Within PBE0-D3(BJ), the gas-phase reaction HfPhCl3 → HfCl3 + Ph is found to have a Hf-C bond length to the leaving ligand in the reactant of 2.160 Å, a sum of Wiberg-Mayer bond orders to the leaving ligand of 0.88, a relaxed bond force constant k$_{relaxed}$ for the bond that dissociates of 229 N/m, a net Bader charge on the leaving group in the reactant of -0.49 e and an electronic dissociation energy to unrelaxed fragments of 395 kJ mol⁻¹.
Within r²SCAN, a (110) slab of cubic RhAl [Pm$\bar{3}$m, #221] (16.8 Å thick slab, relaxed (1×1) surface cell, cleaved between planes 2.10 Å apart, both surfaces terminated by Rh and Al, Rh atom 0.16 Å below the topmost atom) is found to have an outward displacement from the ideal bulk position of -0.10 Å, a displacement parallel to the surface from the ideal bulk site of 0.00 Å, a Bader charge of -1.94 e and a minimum Rh-Al distance of 2.477 Å.
Within r2SCAN-D4//ωB97X-D3(BJ) (ωB97X-V for some structures), the reactant complex of the gas-phase oxidative addition Ru(PhEt) + CH3CH2I → Ru(C2H5)(PhEt)I (triplet; PhEt: ethylbenzene) (remark: not checked against measurements) is found to have an enthalpy minus the summed enthalpies of the isolated reactants, all at 298 K of -109.1 kJ mol⁻¹.
polar orthorhombic (Pca21) Hf0.5Zr0.5O2 with Ca on 3.12% of the cation sites and compensating vacancies on 1.56% of the O sites ((111) film at 0% biaxial strain, one quasi-random Zr16Hf15CaO63 cell, single domain, axis 1 the long one and 3 along the polarization as counted from fluorite) was studied in r²SCAN (remark: not checked against measurements), where its C$_{11}$ equals 357 GPa, its C$_{22}$ equals 388 GPa, its C$_{33}$ equals 387 GPa, its C$_{23}$ equals 128 GPa, its C$_{13}$ equals 109 GPa and its C$_{12}$ equals 139 GPa.
(1-ethyl-1,4-cyclohexadiene)(ethylbenzene)ruthenium adsorbed on a full inhibitor layer of butanethiol (bound by BuSH → C4H9S* + ½ H2; 5.7 per nm²), less one molecule per cell, on bare Ru(0001) (1.57 nm² cell, gas at 10 Pa) was studied in transition-state theory on rev-vdW-DF2//r2SCAN+rVV10 (remark: not checked against measurements; with estimated vibrations), where its log10 θ$_{eq}$ of the intact molecule at 250 °C, neglecting reactions equals -9.2.
CH$_3$CH$_2$OH* → CH$_3$CH$_2$O* + H* on Rh(111) was studied in optB88-vdW//rev-vdW-DF2 (remark: the same calculation in rev-vdW-DF2 missed its lab check), where its forward barrier E$_a$,fwd, referenced to the adsorbed reactant equals 0.85 eV and its E$_{TS}$ relative to the gas-phase reactant equals 0.04 eV.
Within transition-state theory on RPBE//r2SCAN+rVV10, the etch step (*Si)(*SiH)2Si(OH) + H2O(g) + NH3(g) → (*Si)(*SiH)Si(OH)2 + *SiH2 + NH3(g) (H2O breaking the Si-Si chain bond, with NH3 as the proton's relay) on Si(110), with one H on each top Si atom (1.25 nm² cell) (remark: r2SCAN+rVV10 missed its lab check on barriers) is found to have a log10 of the rate constant in s⁻¹ for reaction from the adsorbed state at 25 °C of -31.5, a log10 of the rate constant in s⁻¹ for reaction from the adsorbed state at 250 °C of -13.4 and a log10 of the rate constant in s⁻¹ for reaction from the adsorbed state at 600 °C of -3.7.
Within r2SCAN-D4//PBE0-D3(BJ), the gas-phase reaction TeMeBr → TeMe + Br (remark: spin-orbit coupling is treated only roughly) is found to have a bond dissociation enthalpy (BDE) at 298 K of 214.1 kJ mol⁻¹.
An O atom (bonded to 3 In; 2.59 Å from the defect) at interstitial H (charge -1; as H on metal; nearest metals In at 1.8 Å, In at 2.0 Å, In at 2.8 Å, In at 3.2 Å and In at 3.3 Å) in amorphous In$_2$O$_3$ was studied in LAK on r2SCAN geometries (remark: such values missed their lab check; a learned potential made the glass; usually not the lowest form at this charge), where its nuclear quadrupole coupling constant C_Q of ¹⁷O equals 5.22 MHz.
Within HSE06 on r2SCAN geometries, an O atom (neighbours Ga at 1.80 Å (which has 4 O), Ga at 1.87 Å (3 O), Ga at 2.23 Å (5 O); 2.91 Å from the defect) at an O vacancy (charge +1; the missing O was bonded to 3 Ga; nearest metals Ga at 1.9 Å, Ga at 2.2 Å, Ga at 2.3 Å, Ga at 3.3 Å and Ga at 3.4 Å) in amorphous Ga$_2$O$_3$ (remark: not checked against measurements; a learned potential made the glass; this form is never the stable one in HSE06) is found to have a one-third of the trace of the ¹⁷O hyperfine tensor of -50.0 MHz, a principal ¹⁷O HFCC (smallest in magnitude) of -32.4 MHz, a ¹⁷O HFC tensor principal value of intermediate magnitude of -33.3 MHz and an oxygen-17 principal hyperfine parameter A of largest magnitude of -84.5 MHz.
Within harmonic transition-state theory on rev-vdW-DF2, C$_2$H$_5$* → CH$_3$* + CH$_2$* on Ni(111) (remark: this method missed its lab check on barriers) is found to have a log10 k$_f$(200 °C) in s⁻¹ of 4.1, a log10 k$_f$(300 °C) in s⁻¹ of 5.8, a log10 k$_f$(400 °C) in s⁻¹ of 7.0 and a log₁₀(k_−1/s⁻¹), reverse step, per site with θ = 1 for each reacting adsorbate, T = 300 °C of 5.2.
The 11 O atoms (those within 4 Å of the defect) at an O vacancy (charge +2; the missing O was bonded to 1 In, 1 Ga and 2 Zn; nearest metals Zn at 2.1 Å, In at 2.5 Å, Ga at 2.6 Å, Zn at 2.7 Å and Zn at 3.5 Å) in a-In–Ga–Zn–O with cation ratio In:Ga:Zn = 4:2:3 was studied in r²SCAN (remark: not checked against measurements; a learned potential made the glass; includes a lasting rearrangement of the glass; without the cell's charged background, about 0.2 eV higher per unit of positive charge), where its mean initial-state O 1s core-level shift (CLS) in binding energy vs. the same atoms without the defect equals 0.15 eV.
A lead atom occupying a zinc lattice site (Pb$_{Zn}$) in rhombohedral ZnInGaO$_4$ [R3m, #160] was studied in r2SCAN with HSE06 band edges (remark: a further charge may be stable), where its upper limit of the stable charge-state range equals 2 e and its lowest charge state that is stable equals 0.00 e.
Within r²SCAN, N on O's site in amorphous In-Ga-Zn oxide (In:Ga:Zn = 3:1:2) (at an O site originally bonded to Ga at 1.88 Å, Zn at 2.01 Å, In at 2.10 Å, In at 2.16 Å) (remark: a learned potential made the glass; not checked against measurements, and a related check on crystals missed; a single hole may be bound too weakly; one site in one model; may include the glass's own relaxation) is found to have a donor level (+1/0) below E$_c$ of 0.06 eV, an acceptor level (0/−1) below E$_c$ of 0.71 eV, a donor level (+1/0) above E$_v$ of 1.02 eV and an acceptor level (0/−1) above E$_v$ of 0.37 eV.
Migration of the cobalt interstitial in sapphire (Al$_2$O$_3$) (path: the lowest for long-range travel within one plane, charge +1) was studied in GGA-PBEsol (remark: not checked against measurements), where its activation barrier for hopping equals 2.86 eV and its activation volume for migration (positive when the barrier increases with pressure) equals 5.4 Å3.
Within HSE, Y,Ga-codoped polar orthorhombic (Pca2_1) ZrO$_2$ with Y on 6.25% and Ga on 6.25% of the cation sites and compensating vacancies on 3.12% of the O sites (0 GPa, Zr$_{28}$Y$_2$Ga$_2$O$_{62}$ quasirandom supercell, single configuration) (remark: not checked against measurements; the polar phase is strongly distorted) is found to have a Hill average of the bulk modulus, K$_H$ of 195 GPa and a modulus of rigidity (Hill average) of 85 GPa.